Computed values

Cs4AsH (#47) was studied in HSE06 hybrid DFT (remark: the magnetic order is undecided), where its largest atomic moment equals 0.92 μB, its magnetisation equals 0.04 T and its lead of parallel spins over the best other order equals 2 meV per magnetic atom.
Sc9Ga3O2 (#164) was studied in r2SCAN meta-GGA, where its largest atomic moment equals 0.26 μB, its magnetisation equals 0.17 T, its size of the spin polarisation at Fermi level equals 14 % and its lead of parallel spins over the best other order equals 4 meV per magnetic atom.
Within r2SCAN meta-GGA, ZrFe4As2 (#58) is found to have a largest atomic moment of 2.67 μB, a magnetisation of 1.15 T, a size of the spin polarisation at Fermi level of 38 % and a lead of parallel spins over the best other order of 51 meV per magnetic atom.
EuIr2Si2 (#139) was studied in r2SCAN meta-GGA (remark: the magnetic order is undecided), where its largest atomic moment equals 6.68 μB, its magnetisation equals 0.00 T, its size of the spin polarisation at Fermi level equals 0.00 % and its lead of parallel spins over the best other order equals -1 meV per magnetic atom.
Co3ZnB2 (#12) was studied in r2SCAN meta-GGA, where its largest atomic moment equals 1.10 μB, its magnetisation equals 0.00 T, its size of the spin polarisation at Fermi level equals 0.00 % and its lead of parallel spins over the best other order equals -22 meV per magnetic atom.
Within HSE06 hybrid DFT, Cs2AgMnCl6 (#139) is found to have a largest atomic moment of 3.78 μB, a magnetisation of 0.16 T and a lead of parallel spins over the best other order of 9 meV per magnetic atom.
Within r²SCAN+U+rVV10, Ra8Y4CuMo3O24 (#139) is found to have a largest atomic moment of 0.70 μB, a magnetisation of 0.00 T and a lead of parallel spins over the best other order of -8 meV per magnetic atom.
La11V4O26 (#2) was studied in r2SCAN meta-GGA (remark: the magnetic order is undecided), where its largest atomic moment equals 0.36 μB, its magnetisation equals 0.02 T, its size of the spin polarisation at Fermi level equals 100 % and its lead of parallel spins over the best other order equals 0.0 meV per magnetic atom.
Ni3Zn (I4/mmm) was studied in r2SCAN meta-GGA, where its largest atomic moment equals 0.73 μB, its magnetisation equals 0.41 T, its size of the spin polarisation at Fermi level equals 61 % and its lead of parallel spins over the best other order equals 34 meV per magnetic atom.
Mn3Ni5 (Cmmm) was studied in r2SCAN meta-GGA, where its largest atomic moment equals 3.59 μB, its magnetisation equals 0.75 T, its size of the spin polarisation at Fermi level equals 52 % and its lead of parallel spins over the best other order equals -23 meV per magnetic atom.
Ni7As (#225) was studied in r2SCAN meta-GGA, where its largest atomic moment equals 0.82 μB, its magnetisation equals 0.52 T, its size of the spin polarisation at Fermi level equals 49 % and its lead of parallel spins over the best other order equals 28 meV per magnetic atom.
Within r2SCAN meta-GGA, CrTaO4 (#109) is found to have a largest atomic moment of 2.40 μB, a magnetisation of 0.00 T and a lead of parallel spins over the best other order of -3 meV per magnetic atom.
Within r²SCAN+U, Sr3RuO6 (R-3) (remark: the magnetic order is undecided) is found to have a largest atomic moment of 1.16 μB, a magnetisation of 0.00 T and a lead of parallel spins over the best other order of -1 meV per magnetic atom.
Ti4MnRu3 (#123) was studied in r2SCAN meta-GGA (remark: the magnetic order is undecided), where its largest atomic moment equals 2.58 μB, its magnetisation equals 0.11 T, its size of the spin polarisation at Fermi level equals 24 % and its lead of parallel spins over the best other order equals 5 meV per magnetic atom.
Within r²SCAN+U, Fe7Si4O16 (#14) is found to have a largest atomic moment of 3.99 μB, a magnetisation of 0.00 T and a lead of parallel spins over the best other order of -37 meV per magnetic atom.
Ni3Rh13 (#38) was studied in r2SCAN meta-GGA, where its largest atomic moment equals 0.96 μB, its magnetisation equals 0.00 T, its size of the spin polarisation at Fermi level equals 0.00 % and its lead of parallel spins over the best other order equals -4 meV per magnetic atom.